First-principles data

Q: What does r2SCAN, from the optical spectrum give for Sc<sub>3</sub>ON<sub>2</sub> in #71?
A: The conduction-electron plasma energy is 5.22 eV.